Computed values

monoclinic HfO2 (space group P21/c), Y on Hf's site next to interstitial Cu, charge -1, spin 1/2, about C1 symmetry, nucleus: O with 1 Cu at 1.97 Å and 3 Hf at 2.12 to 2.16 Å, 1.97 Å from the atom with the most spin | r2SCAN on HSE06 geometries (remark: this charge is never the stable one) | nuclear quadrupole coupling constant of ¹⁷O: -1.86 MHz | spin density integrated over the atom's Voronoi cell: 0.075 electrons